r2SCAN run on Nb4O in I4/mmm finished: theoretical density = 8.34 g cm⁻³, decomposition energy ΔE_d (compound minus competing phases) = 54 meV atom⁻¹, cohesive energy = 6.55 eV per atom, N(E_F) = 0.60 per eV per atom
r2SCAN run on Ni2Sm2Si2I in I4/mmm finished: theoretical density = 6.51 g cm⁻³, decomposition energy ΔE_d (compound minus competing phases) = 111 meV atom⁻¹, N(E_F) = 0.36 per eV per atom
r2SCAN run on TlCdTi9B16 in P3m1 finished: theoretical density = 5.76 g cm⁻³, decomposition energy ΔE_d (compound minus competing phases) = 28 meV atom⁻¹, cohesive energy = 6.32 eV per atom, N(E_F) = 0.24 per eV per atom
r2SCAN+U run on Sr3Cu3Mn2O4S3 in P2 finished: theoretical density = 5.09 g cm⁻³, decomposition energy ΔE_d (compound minus competing phases) = 72 meV atom⁻¹, N(E_F) = 0.10 per eV per atom